DFT results

| compound | system | method | remark | bond length d(O-H) [Å] | bond length d(O-Ge) [Å] | surface–adsorbate O–Al bond length [Å] |
|---|---|---|---|---|---|---|
| OH/H-terminated Ge(100)-(2×1) (one of each per dimer, all OH on the same side of the dimer row) | surface O atom (bonded to H and Ge, and to Al of the adsorbate; level with the adsorbate-free surface's top heavy atom) beside the adsorbed product of the step O-H* + AlCl3 → O-AlCl2* + HCl, coverage 0.78 × 10¹⁴ cm⁻² | r²SCAN+rVV10 | the product may have lower forms | 0.97 | 1.92 | 1.87 |